Calculated properties

Crystal & Case & Method & Remark & Hf 4f7/2 relative binding energy (substrate line set to zero) [eV] & Initial-state part of BE(Hf 4f7/2) − BE(substrate Hf 4f7/2) [eV] & Final-state (screening) contribution to the Hf 4f7/2 binding energy shift from the substrate line [eV] \\
\hline
pristine (001) facet of m-HfO2 & surface Hf atom (bonded to 4 O, and to Cl of the adsorbate; 0.8 Å below the adsorbate-free surface's top heavy atom) beside reacted Cl2 (split into Cl (on Hf) and Cl (on O)), adsorbate coverage of 0.95 per nm² & r2SCAN ΔSCF on r2SCAN+rVV10 geometries & its lab check passed, but had no case like this; the surface is metastable, as it has a lower form; other products may be lower; less sure for a transition metal in a compound & -0.05 & -0.26 & 0.21 \\